{"compound": "bixbyite Y2O3", "system": "complex of a Si atom occupying an Y lattice site and an Al atom occupying an Y lattice site, charge 0, spin 1/2, on the Y site with 6 O at a mean 2.28 Å and the Y site with 6 O at a mean 2.28 Å, about C1 symmetry, nucleus: Y with 6 O at 2.20 to 2.72 Å, with the most spin", "method": "DD-PBE0 on HSE06 geometries", "remark": "hardly checked against measurements for such a metal; this charge is never the stable one; the orbital term is left out, and may be large; the isotropic part lacks core polarization", "isotropic ⁸⁹Y hyperfine coupling a [MHz]": -86.0, "axial ⁸⁹Y hyperfine coupling b (A∥ = a + 2b) [MHz]": -4.68}